First-principles data

## H3PO4 [Cm], at 4 GPa
rev-vdW-DF2 results
remark: doubtful
hole effective mass (harmonic mean over directions): 2.503 m_e

## orthorhombic PbZn2O3 [#71]
DFT (PBEsol) results
remark: doubtful
hole effective mass (harmonic mean over directions): 0.897 m_e

## rhombohedral CaTiCl6 [#148]
HLE17 results
remark: doubtful
hole effective mass (harmonic mean over directions): 1.629 m_e

## Rb2LiAuH6 [I4/mmm], +1% uniaxial strain along [100], other dimensions held
hybrid DFT (HSE06) results
remark: doubtful
hole effective mass (harmonic mean over directions): 0.867 m_e

## BaCr2O5 [Pmmn]
DFT (r2SCAN) results
hole effective mass (harmonic mean over directions): 2.037 m_e
isotropic shear modulus μ (Hill approximation): 40.02 GPa
Young's modulus E in the Hill approximation: 101.6 GPa
highest spin magnetic moment among all atomic sites: 1.593 μB
νH: 0.270

## monoclinic LaMoN3 [#11]
DFT (r2SCAN) results
remark: doubtful
hole effective mass (harmonic mean over directions): 1.084 m_e

## K2NiF4-type Ca2SiO4 [I4/mmm], at 4 GPa
DFT-LDA results
hole effective mass (harmonic mean over directions): 1.056 m_e

## trigonal BaRhO6I [#149], under an applied pressure of 15 GPa
r²SCAN+rVV10 results
remark: doubtful
hole effective mass (harmonic mean over directions): 3.600 m_e

## orthorhombic ordered Ga0.5Al0.5N [#29]
GLLB-SC results
hole effective mass (harmonic mean over directions): 0.689 m_e

## trigonal GaAl2P3 [#156]
WC results
hole effective mass (harmonic mean over directions): 0.285 m_e

## trigonal La3YLu2O9 [#156]
DFT (PBEsol) results
remark: doubtful
hole effective mass (harmonic mean over directions): 3.395 m_e

## monoclinic Cd4GeSiO8 [#10]
DFT (PBEsol) results
hole effective mass (harmonic mean over directions): 2.196 m_e

## rhombohedral Cs2InBiI6 [#146]
mBEEF results
hole effective mass (harmonic mean over directions): 0.056 m_e

## orthorhombic CrSiO3 [#51]
rev-vdW-DF2 results
remark: not the ground state; doubtful
hole effective mass (harmonic mean over directions): 3.399 m_e

## triclinic C10H12P2O4 [#2], under an applied pressure of 2 GPa
DFT-LDA results
hole effective mass (harmonic mean over directions): 1.696 m_e

## orthorhombic Sr2GeO4 (strontium orthogermanate) [#40]
HLE16 results
remark: doubtful
hole effective mass (harmonic mean over directions): 1.765 m_e

## orthorhombic PF3 (phosphorus trifluoride) [#40], biaxial ε∥ = -0.75%, (100) plane
r²SCAN+D3(BJ) results
remark: doubtful
hole effective mass (harmonic mean over directions): 5.397 m_e

## wurtzite cadmium selenide [#186], strained +2.25% in shear between [11-20] and [0001]
PBEsol+D3(BJ) results
hole effective mass (harmonic mean over directions): 0.201 m_e
total energy per atom referenced to zero strain: 0.432 meV atom⁻¹
shear stress σs: 0.223 GPa
expt.: unstrained CdSe (P63mc): hole mass = 0.6 m_e

## rhombohedral InAsF6 [#148]
rSCAN results
hole effective mass (harmonic mean over directions): 3.628 m_e

## tetragonal Y2InGa2N5 [#107]
DFT (r2SCAN) results
remark: doubtful
hole effective mass (harmonic mean over directions): 0.886 m_e

## orthorhombic Na2TaNbO6 [#44]
mBEEF results
remark: doubtful
hole effective mass (harmonic mean over directions): 1.694 m_e

## triclinic Ag2CuPO4 [#1]
DFT (PBEsol) results
hole effective mass (harmonic mean over directions): 2.345 m_e

## rhombohedral KMg4Bi3 [#166]
TASK results
hole effective mass (harmonic mean over directions): 0.286 m_e

## AuAgS4 [P2/c]
DFT (r2SCAN) results
hole effective mass (harmonic mean over directions): 0.529 m_e